DFT results

B2GP-PLYP-D3(BJ)//ωB97X-D3(BJ) gives electron-impact dissociative attachment of SnF₄(C₂H₄) gas forming SnF₃(C₂H₄) and F⁻ (remark: not checked against measurements) a reaction threshold energy from thermochemistry at 0 K of 1.14 eV.
PBE0-D3(BJ)//ωB97X-D3(BJ) gives the gas-phase ion-pair formation e⁻ + Et2O → CH3CHOCH2CH3⁺ + H⁻ + e⁻ (parent molecule: diethyl ether) (remark: not checked against measurements) a reaction threshold energy from thermochemistry at 0 K of 9.43 eV.
PBE0-D3(BJ)//ωB97X-D3(BJ) gives electron-impact dissociative attachment of GaCl₃(OH₂) gas forming GaCl₂(OH₂) and Cl⁻ (remark: not checked against measurements) a reaction threshold energy from thermochemistry at 0 K of 0.73 eV.
B2GP-PLYP-D3(BJ)//ωB97X-D3(BJ) predicts that the gas-phase dissociative electron attachment e⁻ + In(NEtMe)3 → In(NEtMe)2⁻ + NEtMe (remark: not checked against measurements) has a reaction threshold energy from thermochemistry at 0 K of 0.39 eV.
ωB97M-V//ωB97X-D3(BJ) predicts that the gas-phase dissociative electron attachment e⁻ + NHEt → NEt + H⁻ (parent molecule: ethylaminyl radical) (remark: not checked against measurements) has a reaction threshold energy from thermochemistry at 0 K of 2.87 eV.
B2GP-PLYP-D3(BJ)//ωB97X-D3(BJ) gives the MoF₄⁺ + O + 2e⁻ channel in electron ionization of gaseous MoOF₄ (remark: not checked against measurements) a reaction threshold energy from thermochemistry at 0 K of 15.59 eV.
B2GP-PLYP-D3(BJ)//ωB97X-D3(BJ) predicts that the gas-phase dissociative electron attachment e⁻ + Ir(MeCp)(C4H6) → Ir(MeCp)⁻ + 1,3-C4H6 (ligand: butadiene) (remark: not checked against measurements) has a reaction threshold energy from thermochemistry at 0 K of 3.96 eV.
PBE0-D3(BJ)//ωB97X-D3(BJ) gives the gas-phase ion-pair formation e⁻ + Mo(EtCp)(CO)2(NO) → Mo(CO)2(NO)⁺ + EtCp⁻ + e⁻ (remark: not checked against measurements) a reaction threshold energy from thermochemistry at 0 K of 10.12 eV.
B2GP-PLYP-D3(BJ)//ωB97X-D3(BJ) predicts that the gas-phase dissociative ionization e⁻ + TiCpF3 → TiF3⁺ + Cp + 2 e⁻ (remark: not checked against measurements) has a reaction threshold energy from thermochemistry at 0 K of 12.63 eV.
CCSD(T)//ωB97X-D3(BJ) predicts that electron-impact dissociative attachment of FeOF₂ gas forming FeOF and F⁻ (remark: not checked against measurements; some of this molecule's thresholds have a large triples correction; a ground state's spin is unsure) has a reaction threshold energy from thermochemistry at 0 K of 0.21 eV.
ωB97M-V//ωB97X-D3(BJ) gives Co⁻ formation from gaseous Co(OAc) by electron attachment with loss of neutral OAc (remark: not checked against measurements) a reaction threshold energy from thermochemistry at 0 K of 3.10 eV.
r2SCAN-D4//ωB97X-D3(BJ) predicts that electron-impact ion-pair formation from gas-phase Ga(OSiH₃) giving Ga⁺ + SiH₃O⁻ (remark: not checked against measurements) has a reaction threshold energy from thermochemistry at 0 K of 7.98 eV.
ωB97M-V//ωB97X-D3(BJ) gives the gas-phase dissociative electron attachment e⁻ + AlH3(NHMe2) → AlH3⁻ + HNMe2 (remark: not checked against measurements) a reaction threshold energy from thermochemistry at 0 K of 1.09 eV.
ωB97M-V//ωB97X-D3(BJ) gives electron-impact dissociative attachment of MnBr(CO)₂ gas forming Mn(CO)₂ and Br⁻ (remark: not checked against measurements) a reaction threshold energy from thermochemistry at 0 K of 0.65 eV.
ωB97M-V//ωB97X-D3(BJ) gives the gas-phase dissociative ionization e⁻ + CF3CF=CH2 → CF3 + CH2=CF⁺ + 2 e⁻ (parent molecule: 2,3,3,3-tetrafluoropropene) a reaction threshold energy from thermochemistry at 0 K of 13.29 eV.
PBE0-D3(BJ)//ωB97X-D3(BJ) predicts that the gas-phase dissociative electron attachment e⁻ + WMe → W + CH3⁻ (remark: not checked against measurements; a ground state's spin is unsure) has a reaction threshold energy from thermochemistry at 0 K of 2.72 eV.
B2GP-PLYP-D3(BJ)//ωB97X-D3(BJ) predicts that the gas-phase dissociative ionization e⁻ + Si(O)HMe → SiHMe + O⁺ + 2 e⁻ (remark: not checked against measurements) has a reaction threshold energy from thermochemistry at 0 K of 20.15 eV.
PBE0-D3(BJ)//ωB97X-D3(BJ) gives the gas-phase dissociative electron attachment e⁻ + In(vinyl)2 → In(vinyl)⁻ + C2H3 (remark: not checked against measurements) a reaction threshold energy from thermochemistry at 0 K of 1.07 eV.
r2SCAN-D4//ωB97X-D3(BJ) predicts that the dissociative attachment of a free electron to PdOF (gas phase, products PdO⁻ and F) (remark: not checked against measurements) has a reaction threshold energy from thermochemistry at 0 K of 2.42 eV.
PBE0-D3(BJ)//ωB97X-D3(BJ) gives the gas-phase dissociative electron attachment e⁻ + Al(EtCp)Me2 → AlMe2 + EtCp⁻ (remark: not checked against measurements) a reaction threshold energy from thermochemistry at 0 K of 1.65 eV.
CCSD(T)//ωB97X-D3(BJ) gives electron-impact dissociative attachment of Si(O)H gas forming SiH and O⁻ (remark: not checked against measurements) a reaction threshold energy from thermochemistry at 0 K of 4.57 eV.
B2GP-PLYP-D3(BJ)//ωB97X-D3(BJ) predicts that the gas-phase dissociative electron attachment e⁻ + TiCl2(OEt) → TiCl(OEt) + Cl⁻ (remark: not checked against measurements) has a reaction threshold energy from thermochemistry at 0 K of 1.23 eV.
PBE0-D3(BJ)//ωB97X-D3(BJ) predicts that the gas-phase dissociative electron attachment e⁻ + BCl2(SMe) → BCl(SMe)⁻ + Cl (remark: not checked against measurements) has a reaction threshold energy from thermochemistry at 0 K of 4.07 eV.
r2SCAN-D4//ωB97X-D3(BJ) gives the gas-phase dissociative ionization e⁻ + Mo(OMe)4 → Mo(OMe)3⁺ + OCH3 + 2 e⁻ (remark: not checked against measurements; a ground state's spin is unsure) a reaction threshold energy from thermochemistry at 0 K of 9.59 eV.